{"formula": "V3Al", "sg": "Pm-3n", "xc": "HSE06", "density of states within about 0.4 eV of the Fermi level [states/eV per atom]": 0.692, "spin polarisation near the Fermi level [%]": -43.86, "largest spin moment on one atom [μB]": 0.553}
{"formula": "MgLaZnIn2", "sg": "I-4m2", "case": "Si_In, 1 in 10", "xc": "PBEsol", "density of states within about 0.4 eV of the Fermi level [states/eV per atom]": 0.351}
{"formula": "Pd5InGe", "sg": "P4/mmm", "case": "Cu_Pd (12-fold site), 1 in 20", "xc": "HSE06", "density of states within about 0.4 eV of the Fermi level [states/eV per atom]": 0.201}
{"formula": "orthorhombic MnAl6", "xc": "WC", "density of states within about 0.4 eV of the Fermi level [states/eV per atom]": 0.338}
{"formula": "CaZnGe", "sg": "P6_3/mmc", "case": "neutral Vac_Ca, 24-atom cell", "xc": "vdW-DF3-opt2", "density of states within about 0.4 eV of the Fermi level [states/eV per atom]": 0.397}
{"formula": "TiGa6", "sg": "P6_3/mmc", "xc": "r2SCAN", "density of states within about 0.4 eV of the Fermi level [states/eV per atom]": 0.347}
{"formula": "Sc2GeTe", "sg": "P6_3/mmc", "case": "Sb_Ge, 1 in 8", "xc": "LDA", "density of states within about 0.4 eV of the Fermi level [states/eV per atom]": 0.331}
{"formula": "Mg2Ag2BiSb", "sg": "Imma", "xc": "HISS", "density of states within about 0.4 eV of the Fermi level [states/eV per atom]": 0.118}
{"formula": "CrP", "sg": "P-6m2", "case": "S_P, 25% S", "xc": "v2-sregTM", "density of states within about 0.4 eV of the Fermi level [states/eV per atom]": 0.563}
{"formula": "Zr3GeN", "sg": "Cmcm", "case": "O_N, 1 in 6", "xc": "AM05", "density of states within about 0.4 eV of the Fermi level [states/eV per atom]": 0.468}
{"formula": "Au3Ag2Zn2", "sg": "C2/m", "case": "Mg_Zn, 1 in 8", "xc": "PBEsol", "density of states within about 0.4 eV of the Fermi level [states/eV per atom]": 0.253}
{"formula": "Ba2PdZn4Ge3", "sg": "C222", "case": "Ga substituting for Zn (site 1 of 3), 1 in 12", "xc": "HSE06", "density of states within about 0.4 eV of the Fermi level [states/eV per atom]": 0.205}
{"formula": "Ca2BiSb", "sg": "R3m", "xc": "PBEsol", "density of states within about 0.4 eV of the Fermi level [states/eV per atom]": 0.264}
{"formula": "SrIrZnSn", "sg": "R3m", "case": "Pb_Sn, 1 in 8", "xc": "PBEsol", "density of states within about 0.4 eV of the Fermi level [states/eV per atom]": 0.460}
{"formula": "MgRhGa", "sg": "P31m", "xc": "GAM", "density of states within about 0.4 eV of the Fermi level [states/eV per atom]": 0.408}
{"formula": "FeCoSn2", "sg": "P4/mmm", "xc": "LDA", "density of states within about 0.4 eV of the Fermi level [states/eV per atom]": 0.889, "spin polarisation near the Fermi level [%]": -7.00, "largest spin moment on one atom [μB]": 1.141}
{"formula": "Cu2Al3", "sg": "P-3m1", "xc": "PBEsol", "density of states within about 0.4 eV of the Fermi level [states/eV per atom]": 0.265}
{"formula": "Ba2MgAu6Si", "sg": "R-3m", "case": "Ag substituting for Au, 1 in 18", "xc": "r2SCAN", "density of states within about 0.4 eV of the Fermi level [states/eV per atom]": 0.391}
{"formula": "BaSbAs2", "sg": "C2/m", "case": "Bi_Sb, 1 in 8", "xc": "r2SCAN", "density of states within about 0.4 eV of the Fermi level [states/eV per atom]": 0.098}
{"formula": "ordered SrPd2In0.75Ga0.25", "sg": "Fmm2", "xc": "PBEsol", "density of states within about 0.4 eV of the Fermi level [states/eV per atom]": 0.381, "energy of mixing from SrPd2In and SrPd2Ga in the Pmmn structure [meV/atom]": 2.254}
{"formula": "hcp Ag", "sg": "P6_3/mmc", "case": "Sn_Ag, 1 in 36", "xc": "HSE06", "remark": "doubtful", "density of states within about 0.4 eV of the Fermi level [states/eV per atom]": 0.226}
{"formula": "ScRh4", "sg": "C2/m", "case": "Lu_Sc, 1 in 6", "xc": "PBEsol", "density of states within about 0.4 eV of the Fermi level [states/eV per atom]": 1.051}
{"formula": "CaPdIn", "sg": "P31m", "case": "neutral N_i, 27-atom cell", "xc": "r2SCAN", "density of states within about 0.4 eV of the Fermi level [states/eV per atom]": 0.426}
{"formula": "AgIn2Ga9", "sg": "P4/mmm", "xc": "r²SCAN+D3(BJ)-ATM", "density of states within about 0.4 eV of the Fermi level [states/eV per atom]": 0.349}
{"formula": "rock-salt InAs", "case": "Si_In, 6.25% Si", "xc": "PBEsol", "remark": "doubtful: the k-mesh, or the interpolation on it, may be too coarse", "density of states within about 0.4 eV of the Fermi level [states/eV per atom]": 0.510}
{"formula": "TiTaGe", "sg": "P31m", "case": "Zr_Ti, 1 in 9", "xc": "AM05", "density of states within about 0.4 eV of the Fermi level [states/eV per atom]": 0.765}
{"formula": "BaBiO3", "sg": "P-1", "case": "P_Bi (site 2 of 2), 1 in 6", "xc": "TM", "density of states within about 0.4 eV of the Fermi level [states/eV per atom]": 0.057}
{"formula": "fluorite-type PtSn2", "case": "Ga_Pt, 1 in 8", "xc": "HSE06", "remark": "doubtful", "density of states within about 0.4 eV of the Fermi level [states/eV per atom]": 0.361}
{"formula": "FePt2Ga", "sg": "I4/mmm", "case": "neutral Ga-on-Fe antisite, 32-atom cell", "xc": "r2SCAN", "density of states within about 0.4 eV of the Fermi level [states/eV per atom]": 0.415, "spin polarisation near the Fermi level [%]": -50.17, "net spin moment of the cell [μB]": 24.01, "largest spin moment on one atom [μB]": 3.182}
{"formula": "Cu3AsS2Se2", "sg": "Fmm2", "case": "Sn_As, 1 in 4", "xc": "HSE06", "density of states within about 0.4 eV of the Fermi level [states/eV per atom]": 0.233}
{"formula": "Ni2AgSn4", "sg": "R-3m", "xc": "HISS", "density of states within about 0.4 eV of the Fermi level [states/eV per atom]": 0.260}
{"formula": "Ti2PtPdGa2", "sg": "P-6m2", "case": "Pb_Ga (next to 3 Pd, 2 Pt and 6 Ti), 1 in 12", "xc": "AM05", "density of states within about 0.4 eV of the Fermi level [states/eV per atom]": 0.716}